{"formula": "MnRh3Si2", "sg": "P21/m", "xc": "r²SCAN", "bulk modulus K [GPa]": 190}
{"formula": "EuNaCs2F6", "sg": "Fm-3m, cubic", "xc": "r²SCAN", "bulk modulus K [GPa]": 37}
{"formula": "ZnRbSb", "sg": "P63/mmc, hexagonal", "xc": "r2SCAN+rVV10", "bulk modulus K [GPa]": 30}
{"formula": "Ta2TbB6", "sg": "P6/mmm, hexagonal", "xc": "PBE", "bulk modulus K [GPa]": 253}
{"formula": "PdEuGe", "sg": "Pnma, orthorhombic", "xc": "r²SCAN", "bulk modulus K [GPa]": 82}
{"formula": "Ga2ZnCdPt2", "sg": "P4/nmm, tetragonal", "xc": "r²SCAN", "bulk modulus K [GPa]": 116}
{"formula": "AlMoB4", "sg": "Immm, orthorhombic", "xc": "r²SCAN", "bulk modulus K [GPa]": 254}
{"formula": "2-MnP4", "xc": "r2SCAN+rVV10", "bulk modulus K [GPa]": 147}